CsTaTeO6 [P312] by DFT (r2SCAN) -> ab-plane effective electron mass 0.50 m_e, conduction-band effective mass along c 6.1 m_e
CoC6N6H3 [P-31m] by DFT (r2SCAN) -> ab-plane effective electron mass 5.0 m_e, conduction-band effective mass along c 2.7 m_e
BeSe (beryllium selenide) [P4/nmm, No. 129] by r²SCAN+rVV10 -> ab-plane effective electron mass 0.32 m_e, conduction-band effective mass along c 1.3 m_e
LiNbO₂ (lithium niobite) [R3m, No. 160] by DFT (r2SCAN) -> ab-plane effective electron mass 2.4 m_e, conduction-band effective mass along c 5.3 m_e
Na₃TlAt₄ [Cmmm, No. 65] by r²SCAN+rVV10 -> conduction-band effective mass along c 0.31 m_e, effective mass of electrons along the crystallographic b axis 0.52 m_e, m_e* along a 0.61 m_e
NiSnF₄ [C2/c, No. 15] by r²SCAN+U -> electron effective mass m_e* at 16° to [101] 0.85 m_e, electron effective mass m_e* at 8° to [101̄] 1.5 m_e, effective mass of electrons along the crystallographic b axis 1.7 m_e
Na₂LiMn(CO₃)(PO₄) [P2₁/m, No. 11] by r²SCAN+U -> m_e* (14° from [100]) 0.56 m_e, effective mass of electrons along the crystallographic b axis 0.60 m_e, electron effective mass at 14° from the normal to the ab plane 0.62 m_e
AgCo₂GaF₈ [C2/m, No. 12] by r²SCAN+U -> effective mass of electrons along the crystallographic b axis 0.48 m_e, electron effective mass at 3° from the normal to the ab plane 0.50 m_e, m_e* (3° from [100]) 0.53 m_e
Ge₄Se₉ [Pca2₁, No. 29] by r²SCAN+rVV10 -> m_e* along a 0.46 m_e, conduction-band effective mass along c 1.4 m_e, effective mass of electrons along the crystallographic b axis 1.8 m_e
Rb₂As₂P [Fmmm, No. 69] by r²SCAN+rVV10 -> conduction-band effective mass along c 0.32 m_e, effective mass of electrons along the crystallographic b axis 1.1 m_e, m_e* along a 1.8 m_e
MgGe₂Se₃ [Immm, No. 71] by DFT (r2SCAN) -> effective mass of electrons along the crystallographic b axis 0.059 m_e, m_e* along a 0.65 m_e, conduction-band effective mass along c 1.2 m_e
CuPuH₂Cl₈ [P1̄, No. 2] by r²SCAN+rVV10 -> electron effective mass at 17° from the b axis 3.6 m_e, m_e* at 18° from the (100) plane normal 10 m_e